First-principles data

SCAN predicts that BiGaFe$_2$Pr (I4mm) (remark: 4f moments left out) has a net magnetization of 1.0 μ_B/atom.
DFT (r2SCAN) gives NbErC$_2$ (R$\bar{3}$m) a net magnetization of 0.7 μ_B/atom.
DFT (r2SCAN) predicts that TlMnTiF7 (Cmcm) has a net magnetization of 0.5 μ_B/atom.
DFT (PBE) gives rock-salt VO (Fm-3m) (remark: not the ground state; doubtful) a net magnetization of 0.9 μ_B/atom.
DFT (PBEsol) gives VNiAs$_2$ (Pmn2$_1$) (-1.6% [100] uniaxial strain) a net magnetization of 0.2 μ_B/atom.
DFT (LDA) predicts that Ni$_3$Pd$_4$Co$_3$ (Cm) has a net magnetization of 0.9 μ_B/atom.
DFT (PBE) gives NaMnO2 (P-1) a net magnetization of 0.0 μ_B/atom.
AM05 gives manganese metatitanate-I (biaxial ε$_∥$ = -3%, (0001) plane) a net magnetization of 0.0 μ_B/atom.
DFT (PBEsol) predicts that SnRuPb$_2$O$_6$ (P4/mmm) has a net magnetization of 0.1 μ_B/atom.
DFT (PBEsol) predicts that Mn$_4$Li$_{12}$SO$_{11}$ (Amm2) (biaxial ε$_∥$ = +3%, (010) plane) (remark: not the ground state; doubtful: the k-mesh, or the interpolation on it, may be too coarse) has a net magnetization of 0.6 μ_B/atom.
PBE+U gives a two-dimensional (2D) nanosheet of Ni$_2$CdBr$_6$ (+2% in-plane uniaxial strain perpendicular to the shortest lattice vector) a net magnetization of 0.4 μ_B/atom.
PBE+U predicts that Fe$_3$LaCaO$_7$ (Cmm2) has a net magnetization of 0.4 μ_B/atom.